Simulation summary

formula	system	functional	remark	log10 of the equilibrium fractional coverage by the intact molecule, ignoring reactions (250 °C)
OCH3-terminated α-cristobalite SiO2(101) (4.9 OCH3/nm²)	Mo(CO)6 adsorbed, 1.63 nm² surface unit cell, gas-phase pressure of 10 Pa	transition-state theory on r²SCAN+rVV10	not checked against measurements; a lower, reacted state exists	-8.9
fluorine-functionalized amorphous HfO2 at a coverage of 6.7 F/nm²	tricarbonyl(trimethylenemethane)ruthenium adsorbed on a full inhibitor layer of butanethiol (bound by BuSH + F* → C4H9S* + HF; 4.2 per nm²), 1.19 nm² surface unit cell, gas-phase pressure of 10 Pa	transition-state theory on rev-vdW-DF2//r²SCAN+rVV10	not checked against measurements; one patch of a glass that a learned potential made; the slab has a lower form; with estimated vibrations	-8.7